* CH<sub>3</sub>CN adsorbate on Co(0001): rev-vdW-DF2 shortest C-Co distance (adsorbate C, surface Co) 2.06 Å, shortest N-Co distance (adsorbate N, surface Co) 1.88 Å, intramolecular C–H bond length of the adsorbed species 1.10 Å, C–C bond length in the adsorbate 1.51 Å, intramolecular C–N bond length of the adsorbed species 1.32 Å